With GGA-PBEsol, we obtain for AgCd₂Sc (Fm-3m) a bulk modulus of 86 GPa.